non-crystalline In–Ga–Zn oxide with [In]:[Ga]:[Zn] = 2:1:1, O atom (bonded to 1 Ga and 3 Zn; 3.37 Å from the defect) at interstitial H (charge +1; as a hydroxyl; nearest metals Ga at 2.3 Å, In at 2.4 Å, Ga at 2.5 Å, Ga at 2.8 Å and In at 3.0 Å)
functional: HSE06 on r²SCAN geometries
remark: such values missed their lab check; a learned potential made the glass
quadrupole coupling C_Q of ¹⁷O: -2.87 MHz